orthorhombic Ir2O3F (Amm2, No. 38); r²SCAN; magnetic moment per atom 0.00 μ_B/atom
rhombohedral LaMg3InAs4 (R3m, No. 160); r2SCAN+rVV10; density 4.46 g/cm3; E_compound − E_competing phases 26 meV/atom; crystal binding energy relative to isolated atoms 3.63 eV/atom
triclinic Ti2OSe2 (P-1, No. 2); r2SCAN+rVV10; volume per atom 17.6 Å^3/atom
tetragonal TmYMn2C2 (P-4m2, No. 115); r²SCAN; density 6.71 g/cm3; E_compound − E_competing phases 5 meV/atom; Fermi-level density of states 0.27 per eV per atom